First-principles data

[r2SCAN+rVV10] C16H20N2OS (P-1): quadrupole coupling size (S) = 35.0 MHz, highest NQR line (S) = 19.8 MHz
[r²SCAN] Hf2Rh5Ir (Pbam): electrons per atom (filled shells, Hf 5d) = 2.9, band centre from the Fermi level (filled shells, Hf 5d) = -2.96 eV, electrons per atom (filled shells, Rh 4d) = 8.2, band centre from the Fermi level (filled shells, Rh 4d) = -2.63 eV, electrons per atom (filled shells, Ir 5d) = 7.9, band centre from the Fermi level (filled shells, Ir 5d) = -2.93 eV
[r²SCAN] Mn3B4 (Immm): bulk modulus = 243 GPa
[r2SCAN+rVV10] stannous bromide (SnBr2) (Pnma): distance to the next valence band = 0.00 eV
[r²SCAN] FePd2Pt6 (P4_2/mnm): sizes of spin moments (with spin-orbit coupling, Fe) = 3.57 μB, sizes of spin moments (with spin-orbit coupling, Pd) = 0.26 μB, sizes of spin moments (with spin-orbit coupling, Pt) = 0.27 μB, net spin moment (with spin-orbit coupling) = 5.52 μB per formula unit
[r2SCAN+rVV10] Ba2Bi2O2S3 (C2/m): volume = 24 Å³/atom
[r²SCAN] LaSc5Mg4 (P4/mmm): volume = 25 Å³/atom
[r2SCAN+rVV10] C12H12Br4CuN2 (P-1): site moments (N) = 0.05 μB, site moments (Cu) = 0.54 μB
[r²SCAN] Sc6BiP4 (Cmcm): mean interband ε2 from 800 to 2500 nm = 13
[r2SCAN+rVV10] La2Co (C2/m): mean Bader basin volume (La) = 31.0 Å³, mean Bader basin volume (Co) = 21.1 Å³
[r2SCAN+rVV10] BaH2I (Amm2): mean electron mass = 0.66 m_e
[r2SCAN+U+rVV10] In2CrBr4 (I4/mmm): nearest neighbours (Cr–Br) = 2.59 Å, nearest neighbours (In–Br) = 3.18 Å
[r²SCAN] sodalite-type Sr4Al6O12S: nearest neighbours (Al–O) = 1.75 Å, nearest neighbours (Sr–O) = 2.47 Å, nearest neighbours (Sr–S) = 2.97 Å
[r²SCAN] YScPtAu (F-43m): reflectance (450 nm) = 24 %, reflectance (550 nm) = 41 %, reflectance (633 nm) = 54 %, reflectance (650 nm) = 57 %
[r²SCAN] Cs2NaAmF6 (Fm-3m): other spins edge below the valence band top = 4.03 eV, other spins edge above the conduction band bottom = 2.58 eV
[r²SCAN] Mg5Ni6In (Cmmm): plasma frequency = 5.42 eV, rms Fermi velocity = 6.97 ×10⁵ m/s, resistivity times mean free path = 12.8 ×10⁻¹⁶ Ω m², lowest plasma frequency = 5.33 eV, highest plasma frequency = 5.53 eV, resistivity times mean free path along best axis = 12.1 ×10⁻¹⁶ Ω m²